{"formula": "clean alpha-phase MoO₃(010) substrate after OH adsorption", "case": "molecularly adsorbed at 0.77 per nm²", "xc": "r²SCAN+rVV10", "shortest nonbonded O···Mo distance between adsorbate O and surface Mo [angstrom]": 3.41, "largest O-H bond length change, adsorbed minus free molecule [angstrom]": 0.001}